Simulation summary

NaW<sub>2</sub>O<sub>2</sub>Br<sub>6</sub> (Imm2, orthorhombic); r2SCAN+U+rVV10; average Bader volume per Na atom: 10.2 Å3; average Bader volume per W atom: 12.8 Å3; average Bader volume per O atom: 13.8 Å3; average Bader volume per Br atom: 33.9 Å3
Ca<sub>2</sub>Ag<sub>4</sub>GaAl<sub>3</sub> (P-4m2, tetragonal); r²SCAN; ħω_p (intraband, unscreened): 5.85 eV; minimum Drude plasma frequency over polarization directions: 4.48 eV; lowest-energy plasmon: 11.12 eV; plasmonic FOM (−Re ε/Im ε) at 633 nm: 1.4; absorptance averaged over the solar spectrum in the opaque limit: 23 %; VLT (10 nm film): 36 %
La<sub>6</sub>Co<sub>3</sub>Ag (P2<sub>1</sub>/m, monoclinic); r²SCAN; resistivity × MFP, worst axis: 62.4 ×10⁻¹⁶ Ω m²
Ba3Ga2Al3 (Cmcm); r²SCAN; average Bader volume per Ba atom: 31.1 Å3; average Bader volume per Ga atom: 32.5 Å3; average Bader volume per Al atom: 27.1 Å3
VAuGa (P2<sub>1</sub>/m, monoclinic); HSE06; calculated energy gap: 0.00 eV
Ca2Cu4SnAs3 (P-4m2); r²SCAN; formation energy from the elements: -0.53 eV atom⁻¹
VRhH (P4/mmm); r²SCAN; reflectivity (450 nm): 65 %; reflectivity (550 nm): 62 %; reflectivity (633 nm): 65 %; reflectivity (650 nm): 65 %
La<sub>6</sub>SiSb<sub>2</sub>S<sub>3</sub> (C2/m, monoclinic); r2SCAN+rVV10; average Bader charge of La: 1.59 e; average Bader charge of Si: -1.89 e; average Bader charge of Sb: -1.62 e; average Bader charge of S: -1.48 e
Pd3(AsO4)2 (P-1); r²SCAN; elastic constant C<sub>24</sub>: -8.1 GPa; elastic constant C<sub>25</sub>: 15.0 GPa; elastic constant C<sub>26</sub>: -64.1 GPa; elastic constant C<sub>34</sub>: 21.3 GPa; elastic constant C<sub>35</sub>: 24.5 GPa; elastic constant C<sub>36</sub>: -9.5 GPa
CaCuAl (P-62m, hexagonal); r²SCAN; number of 3d electrons per copper atom in filled states: 9.8; copper 3d band centre (filled states only, Fermi level at zero): -3.21 eV; number of 3p electrons per aluminum atom in filled states: 2.8; aluminum 3p band centre (filled states only, Fermi level at zero): -2.36 eV
Tl3PaU3S8 (R-3m); HSE06; calculated energy gap: 0.63 eV
CaLaIr<sub>2</sub>Ga (Imm2, orthorhombic); r²SCAN; Fermi-level DOS including spin-orbit effects: 0.55 per eV per atom